Calculated properties

LAK on r2SCAN geometries predicts that an O atom (bonded to 1 In and 2 Zn; to 2 In and 2 Zn without the defect; 1.99 Å from the defect) at interstitial H (charge -1; as a hydroxyl; nearest metals Zn at 2.3 Å, Zn at 2.5 Å, In at 2.8 Å, In at 2.8 Å and Zn at 2.9 Å) in a-InGaZnO (In:Ga:Zn = 3:1:2) (remark: such values missed their lab check; a learned potential made the glass; it may ionize in a larger cell; metals trap two of the electrons, and in HSE06 such forms are almost never as stable as charge +1) has a ¹⁷O QCC (C_Q) of 2.53 MHz. r2SCAN+rVV10//rev-vdW-DF2 predicts that AlH2(N(CH3)2)* decomposition to AlH2* and N(CH3)2* on the aluminum-terminated (110) surface of Al3Ti (remark: the same calculation in rev-vdW-DF2 missed its lab check) has a reaction barrier measured from the adsorbed reactant of 0.94 eV and a transition-state energy relative to the gas-phase reactant of -1.57 eV. PBEsol + Boltzmann transport gives clean Ru-terminated RuSi(100) surface (CsCl-type structure) (single primitive cell in the surface plane, no lateral supercell) (remark: the same calculation in r2SCAN missed its lab check on pure metals) a complement of the specularity parameter, 1 - p (0 for specular scattering) of 0.155, a Δρ·d per surface, thick-film limit of 4.86 μΩ cm nm, a diffuse scattering fraction 1 - p before relaxation (0 for specular scattering) of 0.067 and a (ρ − ρ_bulk)·d per surface of a thick film in the fully diffuse limit of 31.36 μΩ cm nm. scalar-relativistic r2SCAN predicts that an isolated In⁰–Bi⁰ atom pair (lowest electronic state found, head-on collision, vs. center-of-mass energy) (remark: not checked against measurements; lacks spin-orbit coupling, which matters here) has a minimum internuclear distance at a collision energy of 1 eV of 2.191 Å, a minimum internuclear distance at a collision energy of 3 eV of 2.046 Å, a minimum internuclear distance at a collision energy of 10 eV of 1.815 Å, a minimum internuclear distance at a collision energy of 30 eV of 1.568 Å and a minimum internuclear distance at a collision energy of 100 eV of 1.287 Å. optB88-vdW//r2SCAN+rVV10 gives the reaction Si-H* + PH2(tBu) → Si-PH(tBu)* + H2 (PH2(tBu) = (tert-butyl)phosphine) on Si(100)-(2×1), with one H on each dimer atom (1.18 nm² cell) (remark: r2SCAN+rVV10 missed its lab check on barriers) a reaction barrier from the adsorbed state of 1.91 eV and a transition-state energy relative to the separated reactants of 1.46 eV. HSE06 (partly with r2SCAN force constants) + T-matrix and Boltzmann transport predicts that B on Si's site in 3C-SiC (space group F-43m) (charge -1, no free-carrier scattering) (remark: the same calculation in r2SCAN missed its lab check on dopants that give free carriers; the defect's scattering is probably a little low) has a lattice thermal conductivity κL (300 K, 1e17 defects/cm³) of 541 W/mK, a lattice thermal conductivity κL (300 K, 1e18 defects/cm³) of 540 W/mK, a lattice thermal conductivity (LTC) with 1 × 10^19 defects/cm^3 at room temperature of 525 W/mK, a κph (T = 300 K, N_def = 1 × 10²⁰ cm⁻³) of 438 W/mK and a lattice thermal conductivity κL (300 K, 1e21 defects/cm³) of 255 W/mK. r2SCAN+rVV10 predicts that pseudomorphic osmium on nickel (100) (remark: this method missed its lab check on wetting; the program warned about an electronic state) has a burial energy per atom of the first monolayer, below the substrate's top layer of -0.13 eV. binary-encounter-Bethe (BEB) theory on Hartree-Fock orbitals with an ωB97M-V threshold predicts that gaseous Al(NEt2) (name: (diethylamido)aluminium) (remark: not checked against measurements) has a ⟨σ_ion v⟩ for Maxwellian electrons at kT_e = 2 eV of 1e-15 m³/s, a ⟨σ_ion v⟩ for Maxwellian electrons at kT_e = 3 eV of 5.7e-15 m³/s, a ⟨σ_ion v⟩ for Maxwellian electrons at kT_e = 5 eV of 2.9e-14 m³/s and a ⟨σ_ion v⟩ for Maxwellian electrons at kT_e = 10 eV of 1.3e-13 m³/s. DFT (PBEsol) predicts that interstitial O at the (211) twin grain boundary in C11b MoSi2 (1 solute atom per 0.85 nm²) (remark: not checked against measurements) has a ground-state-site segregation energy from an interstitial site in bulk MoSi2 (negative if energetically favourable) of -1.79 eV. r2SCAN+rVV10//rev-vdW-DF2 predicts that the decomposition of surface-bound CH3CH2CH2CH2 to surface-bound CH3CH2CH2CH and hydrogen adatom on W(110) (remark: the same calculation in rev-vdW-DF2 missed its lab check) has a reaction barrier measured from the adsorbed reactant of 0.45 eV. HSE06 on r2SCAN geometries gives an In atom (bonded to 5 O at 2.05 to 2.22 Å) in amorphous InGaZnO4 quenched at 3 K/ps (defect-free quenched configuration #5) (remark: such values missed their lab check, which had only other elements; a learned potential made the glass) a ¹¹⁵In quadrupole coupling C_Q (eQV_zz/h) of 430 MHz. ωB97M-V/SMD//B3LYP-D4 predicts that the etch reaction of Si(SiH3)2(OH)-SiH3 with NH4⁺/F⁻ (silicon cluster model, Si-Si bond breaking, aqueous) (with 3 extra water molecules treated explicitly, 1 mol L⁻¹ preassembled etchant, via an associative pathway) (remark: this method missed its lab check; in ωB97M-V/SMD it lies below a neighboring minimum, so is no barrier from that side) has a Gibbs free energy of TS2 (Si–Si bond cleavage) relative to the separated reactants at 25 °C of 62.5 kJ mol⁻¹ and a G(TS3, H transfer) − G(isolated reactants) at 25 °C of 60.3 kJ mol⁻¹.